Simulation summary

Task: estimate the LDA (VWN) result for α-SnSe [Pnma].
Answer: electron effective mass 0.14 electron masses

Task: estimate the WC result for KF [Fm$\bar{3}$m].
Answer: electron effective mass 0.54 electron masses

Task: estimate the mBJ result for InGa$_2$N$_3$ [R3] (-0.8% uniaxial deformation along [0001]).
Answer: electron effective mass 0.19 electron masses

Q: What does DFT (PBEsol) give for NbBiSr$_2$O$_6$ [Pmm2]?
A: The electron effective mass is 1.79 electron masses.

Q: What does r2SCAN+D3(BJ) give for moschelite (HgI) [I4/mmm] (+1.5% uniaxial strain along [100])?
A: The electron effective mass is 0.21 electron masses.

Q: What does DFT (PBEsol) give for ordered Hf$_{0.25}$Ti$_{0.75}$O$_2$ [Cm] (-1.2% equibiaxial strain in (001)) (remark: doubtful)?
A: The electron effective mass is 2.27 electron masses.

Q: What does DFT (PBEsol) give for ilmenite-type NiMnO$_3$ [R$\bar{3}$] (-2.4% biaxial strain parallel to (11$\bar{2}$0), zero out-of-plane strain) (remark: doubtful)?
A: The electron effective mass is 2.86 electron masses.

Q: What does GLLB-SC give for TiSi$_3$O$_8$ [C2/m]?
A: The electron effective mass is 2.75 electron masses.

Task: estimate the DFT (PBEsol) result for CaZn2P2 [P-3m1] (+2% biaxial strain in the (0001) plane, other dimensions held).
Answer: electron effective mass 0.32 electron masses

Task: estimate the DFT-LDA result for ordered Sc$_{0.75}$In$_{0.25}$N [Cmmm] (+2.4% biaxial strain parallel to (001), zero out-of-plane strain).
Answer: electron effective mass 0.27 electron masses

Q: What does DFT (PBE) give for PbCdSe2 [P3m1]?
A: The electron effective mass is 0.34 electron masses.

Q: What does DFT (PBEsol) give for GaIn$_3$Sc$_2$N$_6$ [Cm]?
A: The electron effective mass is 0.19 electron masses.

Task: estimate the RPBE result for Na2GaAlO4 [C2/m].
Answer: electron effective mass 0.34 electron masses

Task: estimate the DFT-LDA result for ordered GaP$_{0.2}$As$_{0.8}$ [R3m] (+1.5% biaxial strain parallel to (0001), zero out-of-plane strain) (remark: doubtful: the gap is so narrow that the bands may be inverted).
Answer: electron effective mass 0.02 electron masses

Q: What does LDA (VWN) give for MoWTe4 [P-6m2]?
A: The electron effective mass is 0.46 electron masses.

Q: What does DFT (PBE) give for a sheet of Sn3V2O8 (+2.4% biaxial strain in its plane)?
A: The electron effective mass is 1.29 electron masses.

Q: What does r2SCAN meta-GGA give for Y3GeN3O2 [Fmm2]?
A: The electron effective mass is 0.73 electron masses.

Task: estimate the DFT-LDA result for InSc$_2$N$_3$ [P$\bar{3}$m1] (+2% equibiaxial strain in (10$\bar{1}$0)) (remark: doubtful).
Answer: electron effective mass 0.50 electron masses

Q: What does DFT (PBEsol) give for BiLi$_2$SbO$_6$ [R3] (-0.8% equibiaxial strain in (0001))?
A: The electron effective mass is 0.45 electron masses.

Q: What does DFT (PBEsol) give for SnSi2O6 [C222]?
A: The electron effective mass is 0.61 electron masses.

Task: estimate the DFT (PBEsol) result for ilmenite-type SnMgO$_3$ (P = 2.5 GPa).
Answer: electron effective mass 0.29 electron masses

Task: estimate the r2SCAN meta-GGA result for cubic perovskite AlYO$_3$ [Pm$\bar{3}$m] (P = 2.5 GPa).
Answer: electron effective mass 0.47 electron masses

Task: estimate the r2SCAN meta-GGA result for h-BN [P6$_3$/mmc] (P = 3 GPa).
Answer: electron effective mass 0.46 electron masses

Q: What does DFT (PBE) give for PbAs2S4 [Pnma] (-0.75% uniaxial strain along [001])?
A: The electron effective mass is 0.27 electron masses.